the reaction SiCl3N(CH3)2* → N(CH3)2* + SiCl3* on Ni-terminated δ-Ni2Si(100) (axes b < a < c)
functional: harmonic transition-state theory on RPBE//rev-vdW-DF2
remark: DFT didn't follow the whole path
log10(k_f/s⁻¹) at 200 °C: 1.9
log10(k_f/s⁻¹) at 300 °C: 3.8
log10(k_f/s⁻¹) at 400 °C: 5.1
log₁₀(k_−1/s⁻¹), reverse step, per site with θ = 1 for each reacting adsorbate, T = 300 °C: -0.7
log10 of the reactive sticking coefficient at 300 °C: -16.0

Zr4Al3 (P6/mmm), Zr-Al divacancy
functional: r²SCAN
remark: not checked against measurements; uses lower magnetic states in which it wasn't relaxed
binding energy (isolated defects minus complex) for Al vacancy and Zr vacancy: 0.24 eV

baddeleyite-type hafnium oxide, defect pair of an Al substitutional on Hf and an interstitial H atom, charge -1, spin 1/2, about C1 symmetry, nucleus: H with 1 O at 0.97 Å and 1 Hf at 2.56 Å, part of the defect, 2.56 Å from the atom with the most spin
functional: r2SCAN on HSE06 geometries
remark: this charge is never the stable one
¹H Fermi contact coupling: 2.51 MHz
¹H dipolar hyperfine coupling T (A∥ = a_iso + 2T): 1.73 MHz
N↑ − N↓ in the atom's Voronoi cell: 0.006 electrons

dissociative electron ionisation of an isolated BBr2 molecule into BBr⁺, atomic bromine and 2 outgoing electrons
functional: ωB97M-V//ωB97X-D3(BJ)
remark: not checked against measurements
minimum energy thermochemically required for the reaction at 0 K: 12.31 eV

η2-AlCu
functional: RPBE//rev-vdW-DF2
remark: not checked against measurements
Δ_fG at T = 200 °C within the harmonic approximation: -0.204 eV per atom
Δ_fG at T = 300 °C within the harmonic approximation: -0.203 eV per atom
Δ_fG at T = 400 °C within the harmonic approximation: -0.201 eV per atom

tungsten (Im-3m), under [100] uniaxial compressive stress
functional: GGA-PBEsol
compressive true stress σ_true at 0.8% compressive strain: 3.57 GPa
compressive true stress σ_true at 2% compressive strain: 9.11 GPa
compressive true stress σ_true at 4% compressive strain: 19.0 GPa
compressive true stress σ_true at 6% compressive strain: 29.6 GPa
compressive true stress σ_true at 8% compressive strain: 39.7 GPa
compressive true stress σ_true at 10% compressive strain: 47.0 GPa

near-interfacial O_i defect in an a-HfO2/a-InGaZn4O7 stack, 3.3 Å into the amorphous InGaZn4O7 from interface 1, bonded to 1 O + 2 Zn at charge 0, bonded to 1 Hf + 3 Zn at charge -2
functional: HISS
remark: one site in one model; includes a wider rearrangement of the stack; the defect moves or rebonds away from this site; not converged with the cell's size; its depth differs with its charge; the same calculation in HSE06 missed its lab check
effective U for charge state -1: -0.65 eV

polycrystalline fcc iridium wire with 1 nm of insulating liner, aspect ratio 2, 295 K, diffuse walls, grain length = line width
functional: r2SCAN + a Boltzmann-Landauer line model
remark: not checked against measurements; some of the line model's inputs missed their lab checks; the comparison may favor copper; the functionals differ widely on the bulk resistivity
resistance normalized to a Cu line with a 1 nm liner at 10 nm trench width: 1.61
resistance normalized to a Cu line with a 1 nm liner at 20 nm trench width: 1.79
resistance normalized to a Cu line with a 1 nm liner at 50 nm trench width: 2.15